Computed values

monoclinic HfO2, C at the O position, charge -1, spin 1/2, on the O site with 4 Hf at a mean 2.20 Å, about C1 symmetry, nucleus: O with 4 Hf at 2.15 to 2.22 Å, 2.69 Å from the atom with the most spin; HSE06 (remark: this charge is never the stable one); principal ¹⁷O hyperfine value (smallest in size): -4.94 MHz; principal ¹⁷O hyperfine value (middle in size): -5.11 MHz; principal ¹⁷O hyperfine value (largest in size): -19.4 MHz; core-polarization part of the isotropic ¹⁷O hyperfine coupling: 3.52 MHz
baddeleyite (ZrO2), Cl at the O position, charge +2, spin 1/2, on the O site with 3 Zr at a mean 2.09 Å, about C1 symmetry, nucleus: O with 3 Zr at 2.06 to 2.15 Å, 2.66 Å from the atom with the most spin; HSE06 (remark: this charge is never the stable one); principal ¹⁷O hyperfine value (smallest in size): 0.89 MHz; principal ¹⁷O hyperfine value (middle in size): 1.07 MHz; principal ¹⁷O hyperfine value (largest in size): -15.3 MHz; core-polarization part of the isotropic ¹⁷O hyperfine coupling: 4.42 MHz
α-quartz SiO2 (P3221), vacancy of Si next to interstitial H, charge -2, spin 1/2, about C1 symmetry, nucleus: O with 1 H at 1.40 Å and 1 Si at 1.55 Å, 2.77 Å from the atom with the most spin; HSE06; principal ¹⁷O hyperfine value (smallest in size): -2.79 MHz; principal ¹⁷O hyperfine value (middle in size): -2.86 MHz; principal ¹⁷O hyperfine value (largest in size): -12.6 MHz; core-polarization part of the isotropic ¹⁷O hyperfine coupling: 2.34 MHz
indium gallium zinc oxide (InGaZnO4) (#10), O self-interstitial paired with H at an interstitial site, Ga and Zn ordered in rows, charge 0, spin 1/2, about C1 symmetry, nucleus: O with 1 H at 0.97 Å, 1 Ga at 1.86 Å and 2 Zn at 1.97 to 2.20 Å, part of the defect, 2.23 Å from the atom with the most spin; HSE06 (remark: this charge is never the stable one); principal ¹⁷O hyperfine value (smallest in size): -15.7 MHz; principal ¹⁷O hyperfine value (middle in size): -16.0 MHz; principal ¹⁷O hyperfine value (largest in size): -86.7 MHz; core-polarization part of the isotropic ¹⁷O hyperfine coupling: 19.4 MHz
rutile TiO2 (#136), H at an interstitial site, charge 0, spin 1/2, about C1 symmetry, nucleus: O with 3 Ti at 1.88 to 2.02 Å, 2.02 Å from the atom with the most spin; HSE06; principal ¹⁷O hyperfine value (smallest in size): 0.51 MHz; principal ¹⁷O hyperfine value (middle in size): 9.17 MHz; principal ¹⁷O hyperfine value (largest in size): 12.3 MHz; core-polarization part of the isotropic ¹⁷O hyperfine coupling: -1.61 MHz
alpha-Al2O3, vacant Al site paired with N at the O position, charge -1, spin 1/2, about C1 symmetry, nucleus: O with 4 Al at 1.87 to 1.97 Å, 2.78 Å from the atom with the most spin; HSE06; principal ¹⁷O hyperfine value (smallest in size): -4.70 MHz; principal ¹⁷O hyperfine value (middle in size): -4.72 MHz; principal ¹⁷O hyperfine value (largest in size): -14.0 MHz; core-polarization part of the isotropic ¹⁷O hyperfine coupling: 2.17 MHz
Si2N2O (Cmc21), F on O's site next to a vacancy of Si, charge -1, spin 1, about C1 symmetry, nucleus: O with 2 Si at 1.62 to 1.63 Å, 5.27 Å from the atom with the most spin; HSE06; principal ¹⁷O hyperfine value (smallest in size): -0.61 MHz; principal ¹⁷O hyperfine value (middle in size): -0.71 MHz; principal ¹⁷O hyperfine value (largest in size): -4.15 MHz; core-polarization part of the isotropic ¹⁷O hyperfine coupling: 0.77 MHz
hexagonal La2O3 (P-3m1), interstitial H next to interstitial H, charge -1, spin 1/2, about C2 symmetry, nucleus: O with 4 La at 2.30 to 2.43 Å and 2 H at 2.46 to 2.55 Å, 2.46 Å from the atom with the most spin, mean of 2 alike; HSE06 (remark: this charge is never the stable one); principal ¹⁷O hyperfine value (smallest in size): -3.10 MHz; principal ¹⁷O hyperfine value (middle in size): -3.26 MHz; principal ¹⁷O hyperfine value (largest in size): -30.6 MHz; core-polarization part of the isotropic ¹⁷O hyperfine coupling: 7.74 MHz
β-Ga2O3 (C2/m), Ge on Ga's site next to a vacancy of Ga, charge 0, spin 1, on the Ga site with 4 O at a mean 1.84 Å and the Ga site with 4 O at a mean 1.84 Å, about C2h symmetry, nucleus: O with 2 Ga at 1.98 Å, with the most spin, mean of 2 alike; HSE06; principal ¹⁷O hyperfine value (smallest in size): 44.0 MHz; principal ¹⁷O hyperfine value (middle in size): 45.2 MHz; principal ¹⁷O hyperfine value (largest in size): -159 MHz; core-polarization part of the isotropic ¹⁷O hyperfine coupling: 58.1 MHz
alpha-quartz GeO2 (P3121), B on Ge's site, charge +1, spin 1, about C1 symmetry, nucleus: O with 1 B at 1.56 Å and 1 Ge at 1.90 Å, with the most spin; HSE06 (remark: a lower, rearranged state exists); principal ¹⁷O hyperfine value (smallest in size): 36.4 MHz; principal ¹⁷O hyperfine value (middle in size): 38.2 MHz; principal ¹⁷O hyperfine value (largest in size): -156 MHz; core-polarization part of the isotropic ¹⁷O hyperfine coupling: 56.2 MHz
bixbyite In2O3, vacant In site paired with Sn at the In position, charge -1, spin 1/2, on the In site with 6 O at a mean 2.18 Å and the In site with 6 O at a mean 2.19 Å, about C1 symmetry, nucleus: O with 3 In at 2.10 to 2.13 Å, 3.04 Å from the atom with the most spin; HSE06 (remark: this charge is never the stable one); principal ¹⁷O hyperfine value (smallest in size): -2.90 MHz; principal ¹⁷O hyperfine value (middle in size): -2.94 MHz; principal ¹⁷O hyperfine value (largest in size): -23.1 MHz; core-polarization part of the isotropic ¹⁷O hyperfine coupling: 5.69 MHz
wurtzite ZnO, vacant Zn site paired with N at the O position, charge 0, spin 1/2, about C1 symmetry, nucleus: O with 4 Zn at 1.92 to 1.99 Å, 2.79 Å from the atom with the most spin; HSE06 (remark: this charge is never the stable one); principal ¹⁷O hyperfine value (smallest in size): 2.45 MHz; principal ¹⁷O hyperfine value (middle in size): 2.73 MHz; principal ¹⁷O hyperfine value (largest in size): -5.40 MHz; core-polarization part of the isotropic ¹⁷O hyperfine coupling: 1.96 MHz